Calculated properties

optB88-vdW on rev-vdW-DF2 geometries predicts that an ordered monolayer of the carboxylic acid C13H26O2 (R-COOH → RCOO* + ½ H2, R = dodecyl) on clean Au(111) (4.58 molecules per nm², 1 per cell) (remark: not checked against measurements; without the herringbone reconstruction) has an average reaction energy per adsorbate (uncoated surface and gas as reference, negative = favourable) of -1.17 eV.
rev-vdW-DF2 gives an ordered monolayer of the alkyne C6H10 (R-C≡CH → RCC* + ½ H2, R = butyl) on bare Cu(100) (5.26 molecules per nm², 2 per cell) (remark: not checked against measurements) an average reaction energy per adsorbate (uncoated surface and gas as reference, negative = favourable) of -1.28 eV, a SAM formation energy per area vs the unfunctionalized surface and gas-phase precursor (favorable when negative) of -6.7 eV/nm² and a Φ_bare of 4.82 eV.
r2SCAN+rVV10 on rev-vdW-DF2 geometries gives an ordered monolayer of the thiol C6H6S (R-SH → RS* + H*, R = phenyl, H* on a surface anion) on pristine (101) face of TiO2 in the anatase structure (5.17 molecules per nm², 2 per cell) (remark: not checked against measurements) an average reaction energy per adsorbate (uncoated surface and gas as reference, negative = favourable) of -0.77 eV.
BEEF-vdW on rev-vdW-DF2 geometries predicts that an ordered monolayer of the phosphonic acid C18H39O3P (R-PO(OH)2 → RPO3H* + ½ H2, R = octadecyl) on bare Mo(110) (4.09 molecules per nm², 2 per cell) (remark: not checked against measurements) has an average reaction energy per adsorbate (uncoated surface and gas as reference, negative = favourable) of -3.27 eV and a Φ_bare of 4.80 eV.
r2SCAN+rVV10 on rev-vdW-DF2 geometries gives an ordered monolayer of the carboxylic acid C13H10O2 (R-COOH → RCOO* + ½ H2, R = biphenyl-4-yl) on bare TiN(100) (4.48 molecules per nm², 2 per cell) (remark: not checked against measurements) an average reaction energy per adsorbate (uncoated surface and gas as reference, negative = favourable) of -3.26 eV and a Φ_bare of 2.78 eV.
BEEF-vdW on rev-vdW-DF2 geometries predicts that an ordered monolayer of the alcohol C4H10O (R-OH → RO* + ½ H2, R = butyl) on clean W(110) (4.04 molecules per nm², 2 per cell) (remark: not checked against measurements) has an average reaction energy per adsorbate (uncoated surface and gas as reference, negative = favourable) of -1.49 eV and a Φ_bare of 5.07 eV.
optB88-vdW on rev-vdW-DF2 geometries gives an ordered monolayer of the carboxylic acid C19H38O2 (R-COOH → RCOO* + H*, R = octadecyl, H* on a surface anion) on bare Cu2O(111) (4.84 molecules per nm², 3 per cell) (remark: not checked against measurements; a non-stoichiometric surface may be more stable; not every molecule is bonded to the surface; protons moved, so the layer isn't quite the equation's product; includes a rearrangement of the surface) an average reaction energy per adsorbate (uncoated surface and gas as reference, negative = favourable) of -3.49 eV.
BEEF-vdW on rev-vdW-DF2 geometries predicts that an ordered monolayer of the sulfonic acid C6H6O3S (R-SO3H → RSO3* + H*, R = phenyl, H* on a surface anion) on clean monoclinic HfO2(-111) (2.29 molecules per nm², 1 per cell) (remark: not checked against measurements) has an average reaction energy per adsorbate (uncoated surface and gas as reference, negative = favourable) of -2.93 eV.
BEEF-vdW on rev-vdW-DF2 geometries predicts that an ordered monolayer of the phosphonic acid C4H11O3P (R-PO(OH)2 → RPO3H* + ½ H2, R = butyl) on clean Ta(110) (5.21 molecules per nm², 2 per cell) (remark: not checked against measurements; a proton has passed between the heads, so the equation gives their average form) has an average reaction energy per adsorbate (uncoated surface and gas as reference, negative = favourable) of -2.55 eV.
optB88-vdW on rev-vdW-DF2 geometries predicts that an ordered monolayer of the amine C18H39N (R-NH2 → RNH2*, R = octadecyl) on pristine α-Al2O3(0001) (2.56 molecules per nm², 1 per cell) (remark: not checked against measurements) has an average reaction energy per adsorbate (uncoated surface and gas as reference, negative = favourable) of -3.91 eV.
rev-vdW-DF2 gives an ordered monolayer of the alcohol C4H10O (R-OH → RO* + ½ H2, R = butyl) on clean Ru(0001) (4.54 molecules per nm², 2 per cell) (remark: not checked against measurements) an average reaction energy per adsorbate (uncoated surface and gas as reference, negative = favourable) of -1.02 eV, a SAM formation energy per area vs the unfunctionalized surface and gas-phase precursor (favorable when negative) of -4.6 eV/nm² and a Φ_bare of 5.33 eV.
r2SCAN+rVV10 on rev-vdW-DF2 geometries gives an ordered monolayer of the thiol C11H24S (R-SH → RS* + ½ H2, R = undecyl) on bare Ag(111) (4.63 molecules per nm², 1 per cell) (remark: not checked against measurements; without the metal adatoms that real thiolates bind) an average reaction energy per adsorbate (uncoated surface and gas as reference, negative = favourable) of -1.73 eV.